Computed values

HfZrS<sub>3</sub>Se (C2/m), nanosheet, thickness of 2 layers by HSEsol => ionization potential 6.63 eV
ordered InP<sub>0.5</sub>Sb<sub>0.5</sub> (P-1), neutral P vacancy (VP) (5-fold site), supercell size: 36 atoms by r2SCAN => average outward breathing displacement of the defect's nearest neighbours -0.015 angstrom, maximum host-atom displacement 1.155 angstrom
MnFeIr<sub>2</sub>Co<sub>2</sub>Ga<sub>2</sub> (P-4m2), vanadium atom occupying a Mn lattice site, 1 of 4 replaced by PBEsol+DMFT => largest long-lived d-shell local moment in the paramagnetic state 3.612 μB, largest instantaneous d-shell moment m<sub>inst</sub> 3.770 μB
Co<sub>5</sub>Pt<sub>2</sub>Pd (R3m) by rMS-RPBEl => N(E) within ~0.4 eV of E<sub>F</sub> 0.927 states/eV per atom, spin polarization near E<sub>F</sub> -64.06 %, largest local spin magnetic moment μ<sub>spin</sub> 1.967 μB
rutile GeO2 (P42/mnm), Bi substituting for Ge, 1 in 8 by LDA (remark: doubtful) => total spin magnetic moment of the cell 0.249 μB, largest local spin magnetic moment μ<sub>spin</sub> 0.084 μB
Rb<sub>2</sub>OsO<sub>2</sub>F<sub>4</sub> (C2/m) by SevenNet-0 (machine-learned potential) => Debye temperature from elastic constants 184.7 K
CaScS<sub>2</sub> (R-3m), neutral Ca vacancy (VCa), supercell size: 28 atoms by HISS => N(E) within ~0.4 eV of E<sub>F</sub> 0.310 states/eV per atom
K2RbH2F (#139), (110) surface plane, slab thickness = 5.6 Å by r2SCAN => computed bandgap 3.39 eV
Pd3In (Pm-3m), Bi substituting for In, 1 in 8 by r2SCAN => N(E) within ~0.4 eV of E<sub>F</sub> 0.663 states/eV per atom
K2NaCdF6 (I4/m), (100) surface, 12.0 Å film by HISS => computed bandgap 0.00 eV
HfNb<sub>2</sub>WN<sub>4</sub> (P-6m2) by PBEsol => N(E) within ~0.4 eV of E<sub>F</sub> 0.346 states/eV per atom
CoPtCu4 (P-3m1), (11-20) surface, 7.8 Å film by r2SCAN+rVV10 => N(E) within ~0.2 eV of E<sub>F</sub> 0.502 states/eV per atom, spin polarization near E<sub>F</sub> -8.75 %, largest local spin magnetic moment μ<sub>spin</sub> 2.065 μB